DFT results

c-elemental silicon, S–Pt defect pair (S_{Si}–Pt_{Si}), charge +1, spin 1/2, about C1 symmetry, nucleus: Si with 3 Si at 2.34 to 2.37 Å and 1 Pt at 2.35 Å, 2.35 Å from the atom with the most spin; HSE; spin-up minus spin-down electron count in the atom's Voronoi cell: 0.196 electrons; site-projected net spin of s character (PAW sphere): 0.014 electrons; spin-up minus spin-down p occupation in the atom's PAW sphere: 0.069 electrons; d contribution to the site's PAW-sphere spin magnetisation: 0.001 electrons
SiO2 on Si(001), O atom (bonded to 1 H at 1.00 Å and 1 Si at 1.59 Å with an angle of 117°; 3.3 Å from the defect's centre; 4.0 Å into the amorphous SiO2 from the interface) at a Si dangling bond (backed by three O) with added S (charge -1; 2.9 Å into the amorphous SiO2 from the interface) in a stack; r2SCAN ΔSCF on HSE06 geometries (remark: atoms' shifts narrowly missed their lab check; one small model of the interface); O 1s core-level shift relative to the same atom in the defect-free structure: -1.66 eV
near-interfacial As-centered dangling bond in Al2O3-on-In0.5Ga0.5As(110) (back-bond atoms: 2 Ga, 1 In), 1.1 Å into the In0.5Ga0.5As from interface 2, the lower (110) face of In0.5Ga0.5As against Al2O3, total charge 0, reaction: As-H → bare As + H in a nearby bond; r2SCAN + harmonic transition-state theory (remark: one path at one site in one model; only H's modes are counted; no tunnelling; not checked against measurements); hydrogen/deuterium rate ratio of the forward reaction at 125 °C: 2.8; hydrogen/deuterium rate ratio of the forward reaction at 400 °C: 1.9
α-aluminum(III) oxide (R-3c, #167), Mg–C defect pair (Mg_{Al}–C_{Al}), charge +2, spin 1, about C1 symmetry, nucleus: O with 3 Al at 1.79 to 1.87 Å, 2.55 Å from the atom with the most spin; r2SCAN on HSE06 geometries (remark: in a test radical the isotropic part was over 25% off the all-electron value); ¹⁷O isotropic hyperfine coupling constant: -10.1 MHz; A_dip(¹⁷O) (A∥ = A_iso + 2A_dip): -6.06 MHz
SiH3(NMe2) adsorbed on AlN(10-10), with one NH2 on each top Al and one H on each top N, not dissociated, surface concentration 1.08E14 cm-2; RPBE-D3//r2SCAN+rVV10 (remark: not checked against measurements); adsorption energy E_ads (negative = exothermic): -0.42 eV
MoSi2 (moly disilicide) (I4/mmm, #139), Cl bound to the Si vacancy, Cl with 5 Mo and 9 Si neighbors; r2SCAN+rVV10 on rescaled r2SCAN geometries (remark: not checked against measurements); binding energy Eb between the vacancy and the Cl interstitial (zero-point vibrations omitted, positive if binding is favourable): 7.07 eV; vacancy trap binding energy for the chlorine interstitial (attraction positive, r2SCAN ZPVE included): 7.09 eV
gas-phase reaction [Y(SiH3)3]2 → 2 Y(SiH3)3; a collision-limit estimate on PBE0-D3(BJ) (remark: not checked against measurements); common logarithm of an upper bound on the high-pressure-limit rate constant in s⁻¹ at 200 °C: -18.3; common logarithm of an upper bound on the high-pressure-limit rate constant in s⁻¹ at 300 °C: -11.2; common logarithm of an upper bound on the high-pressure-limit rate constant in s⁻¹ at 400 °C: -6.3
cubic gallium monophosphide, substitutional Pd on the Ga site, total spin moment of 1 μB in the -2 charge state and 0 μB in the -3 charge state; HISS (remark: this method missed its lab check); (−2/−3) CTL above the VBM: 2.35 eV; (−2/−3) CTL below the CBM: 0.19 eV
CuAu-ordered AlGaAs2 (P-4m2, #115), substitutional Re on the Al site, ordered compound, μi set to the pure elements; rev-vdW-DF2 with HSE06 band edges (remark: not checked against measurements); defect formation energy at mid-gap: 3.66 eV; thermodynamically stable charge state at EF = E_VBM + Eg/2: 0.00 e
α-cristobalite SiO2(101) with 4.9 single silanols per nm², reaction O-AlMe(OiPr)* + H2O → O-AlMe(OH)* + iPrOH (co-reactant's ligand exchange; following O-H* + AlMe2(OiPr) → O-AlMe(OiPr)* + CH4; the grafted Al is bonded to one O and one OH of the surface), 1.63 nm² cell; r2SCAN+rVV10; lower limit of the transition-state imaginary vibrational frequency: 525 cm⁻¹
single Mg atom on freestanding 1H-WSe2 monolayer with two adjacent Se vacancies in the top Se layer; r2SCAN+rVV10 (remark: not checked against measurements; assumes that the spin changes freely); through-sheet diffusion barrier from above, starting at the landing site: 3.58 eV; permeation barrier through the sheet from the lower side, relative to the adsorption site where the atom lands: 2.50 eV
amorphous indium-zinc oxide (2:1 In:Zn), O atom (bonded to 2 In and 2 Zn; 3.35 Å from the defect) at interstitial H (charge -1; as H on metal; nearest metals In at 1.8 Å, In at 2.0 Å, Zn at 2.9 Å, Zn at 3.1 Å and In at 3.4 Å); r²SCAN (remark: not checked against measurements; a learned potential made the glass; usually not the lowest form at this charge; without the cell's charged background, about 0.2 eV higher per unit of positive charge; with the core hole its sign may differ); initial-state oxygen 1s core-electron binding energy minus its mean value in the film without defects: 0.21 eV; initial-state O 1s core-level shift (CLS) from the same atom's binding energy in the pristine structure: 0.10 eV